Computed values

Task: estimate the r2SCAN result for NaScGaZr2N5 in #156.
Answer: volume per atom 12.4 A^3/atom

Task: estimate the r²SCAN+rVV10 result for TiCu4As2P2 in #164.
Answer: E_form -0.33 eV atom⁻¹

Task: estimate the r²SCAN+U result for HoCdMnScO6 in #146 (remark: 4f moments left out).
Answer: highest magnetic moment on any atom 2.61 μ_B, saturation magnetisation μ_0M_s 0.00 T and energy of the lowest non-ferromagnetic order relative to the ferromagnetic state -2.8 meV per magnetic atom

Task: estimate the HSE06 result for CdFe2S4 in P-3m1.
Answer: computed smallest valence-to-conduction band separation at the same k-point 1.37 eV

Task: estimate the r²SCAN+U result for LiCuMnGeO4 in #82.
Answer: crystal density 4.64 g cm⁻³ and formation energy ΔE_cp relative to the most competing phases 66 meV per atom

Q: What does r2SCAN give for Co2SbTe in #187?
A: The E_form is -0.02 eV atom⁻¹.

Task: estimate the r2SCAN result for Sr6CoRuSi in P21/m.
Answer: highest magnetic moment on any atom 1.80 μ_B, saturation magnetisation μ_0M_s 0.00 T, absolute DOS spin polarization at E_F 0.00 % and energy of the lowest non-ferromagnetic order relative to the ferromagnetic state -38 meV per magnetic atom

Task: estimate the r²SCAN+rVV10 result for Y2ZnNiSe5 in #1.
Answer: highest magnetic moment on any atom 1.35 μ_B, saturation magnetisation μ_0M_s 0.01 T and absolute DOS spin polarization at E_F 58 %

Q: What does r2SCAN give for CuIr2O5 in C2/c?
A: The volume per atom is 10.8 A^3/atom.

Task: estimate the r2SCAN result for Ti2Si5 in #139.
Answer: crystal density 3.60 g cm⁻³, formation energy ΔE_cp relative to the most competing phases 347 meV per atom, cohesion energy 4.79 eV atom⁻¹ and electronic density of states at the Fermi level N(E_F) 0.32 per eV per atom

Q: What does r2SCAN give for the Mn3Cu2(102) surface in #139?
A: The electron work function is 3.90 eV.

Q: What does r2SCAN give for BaSrPb2Sn2 in #10?
A: The E_form is -0.61 eV atom⁻¹.

Q: What does r²SCAN+U give for BaLaV2O6 in #3?
A: The net magnetic moment μ is 0.00 μB per atom.

Task: estimate the HSE06 result for Al3SiBC4 in #160.
Answer: computed band gap E_g 2.27 eV

Q: What does r2SCAN give for the Co2Rh3(01-12) surface in #164?
A: The electron work function is 4.91 eV.

Task: estimate the r²SCAN+rVV10 result for Sc2SnO5 in #194.
Answer: E_form -2.90 eV atom⁻¹

Task: estimate the r2SCAN result for YRuVO6 in #2.
Answer: net magnetic moment μ 0.01 μB per atom

Task: estimate the PBEsol result for ZrTaCo2 in #63 (remark: the magnetic order is undecided).
Answer: highest magnetic moment on any atom 0.54 μ_B, saturation magnetisation μ_0M_s 0.00 T, absolute DOS spin polarization at E_F 0.00 % and energy of the lowest non-ferromagnetic order relative to the ferromagnetic state -4 meV per magnetic atom

Task: estimate the r2SCAN result for GeRu2O5 in I41/amd.
Answer: crystal density 6.04 g cm⁻³, formation energy ΔE_cp relative to the most competing phases 186 meV per atom, cohesion energy 5.00 eV atom⁻¹ and electronic density of states at the Fermi level N(E_F) 0.11 per eV per atom

Q: What does r2SCAN give for Sr3SnO4 in #217?
A: The net magnetic moment μ is 0.00 μB per atom.

Q: What does r2SCAN give for CaGeP2 in #122?
A: The relative energy of the α-NaFeO2-type phase is 272 meV per atom.

Q: What does r2SCAN give for palladium(II) metaarsenate (PdAs2O6) in #162?
A: The net magnetic moment μ is 0.00 μB per atom.

Q: What does r2SCAN give for Pd3V2Se8 in Pbam?
A: The volume per atom is 22.0 A^3/atom.

Task: estimate the r2SCAN result for Hf4NiB in #12.
Answer: crystal density 12.62 g cm⁻³, formation energy ΔE_cp relative to the most competing phases 24 meV per atom, cohesion energy 6.46 eV atom⁻¹ and electronic density of states at the Fermi level N(E_F) 0.63 per eV per atom

Task: estimate the r²SCAN+rVV10 result for ZrTaVO7 in P21/m.
Answer: volume per atom 14.4 A^3/atom

Task: estimate the r2SCAN result for Gd2Mg2O5 in #2 (remark: the magnetic order is undecided).
Answer: net magnetic moment μ 0.00 μB per atom

Q: What does r2SCAN give for Mn2Ir3Al2 in #139?
A: The E_form is -0.76 eV atom⁻¹.

Q: What does r2SCAN give for ZnBe3P2N6 in #1?
A: The E_form is -0.98 eV atom⁻¹.

Q: What does r²SCAN+rVV10 give for Mn2GeTaSe6 in #143?
A: The net magnetic moment μ is 0.00 μB per atom.

Task: estimate the HSE06 result for HgCoS2 in #160.
Answer: computed smallest valence-to-conduction band separation at the same k-point 1.87 eV

Task: estimate the r2SCAN result for caesium platinide (Cs2Pt) in #164.
Answer: crystal density 5.55 g cm⁻³, formation energy ΔE_cp relative to the most competing phases 139 meV per atom and cohesion energy 2.36 eV atom⁻¹

Q: What does r²SCAN+rVV10 give for ZnSnS in #143?
A: The crystal density is 4.93 g cm⁻³, the formation energy ΔE_cp relative to the most competing phases is 83 meV per atom, the cohesion energy is 3.31 eV atom⁻¹ and the electronic density of states at the Fermi level N(E_F) is 0.08 per eV per atom.